First-principles data

[r2SCAN+rVV10] indium-doped ZrO₂, monoclinic P21/c polymorph, 12.5% cation-site substitution, 3.12% of O sites vacant as compensation, zero external stress, random alloy modelled by one Zr₂₈In₄O₆₂ SQS (remark: not checked against measurements): Hill bulk modulus = 194 GPa, Hill shear modulus = 84 GPa
[RPBE] the Al vacancy on Al-terminated A15 Mo3Al(111), ideal cut, lowest-energy termination (remark: not checked against measurements; its lowest form is Al vacancy plus Al on Mo's site plus Mo on Al's site; uses lower magnetic states in which it wasn't relaxed; this ideal face wouldn't be stable in equilibrium): effective formation energy (against the bulk, stoichiometric crystal at 300 °C) = 0.40 eV
[r2SCAN] melt-quenched amorphous InGaZnO₄ (quench rate 270 K/ps), Ga atom (bonded to 4 O; 3.58 Å from the defect) at an O vacancy (charge 0; the missing O was bonded to 1 In, 1 Ga and 1 Zn; nearest metals Ga at 1.6 Å, In at 2.4 Å, Zn at 2.5 Å, Zn at 2.8 Å and In at 3.0 Å) (remark: not checked against measurements; a learned potential made the glass; it may ionize in a larger cell; with the core hole its sign may differ): initial-state Ga 1s binding-energy shift (relative to its element's mean in the defect-free film) = 0.17 eV, initial-state Ga 1s binding-energy shift (relative to the same atom without the defect) = 0.08 eV
[HSE06-D3(BJ)//r2SCAN+rVV10 with a ωB97M-V cluster correction] H-saturated Ge(100)-(2×1) dimer surface, one H per dimer atom, reaction Ge-H* + MoO2Cl2 → Ge-MoO2Cl* + HCl (ligand exchange on a hydrogen-ended surface), lateral cell area of 1.28 nm² (remark: not checked against measurements): adsorption energy before reaction (negative if bound) = -0.64 eV, reaction energy (from the separated reactants to the separated products) = 0.19 eV, reaction energy (from the separated reactants to the adsorbed products, before desorption) = -0.07 eV, desorption energy of the gaseous product = 0.26 eV